Simulation summary

* CdCuMn₂ (#216): PBEsol+DMFT largest paramagnetic-state d-shell local moment at long times 3.437 μB, largest instantaneous d-shell moment m_inst 3.590 μB
* AtBa₂NaO₆ (#225): PET-MAD-S 1.6 (machine-learned potential) Voigt–Reuss–Hill shear modulus 53.00 GPa, isotropic Young's modulus in the Voigt–Reuss–Hill (VRH) scheme 130.7 GPa, C11 161.4 GPa, C12 41.64 GPa, C44 48.85 GPa, Poisson's ratio (Voigt–Reuss–Hill average) 0.233
* CuGdSTe (#166): PET-OMat-S (machine-learned potential) volume 24 Å³/atom
* RuTi₄ (#166): DFT (r2SCAN) volume 16 Å³/atom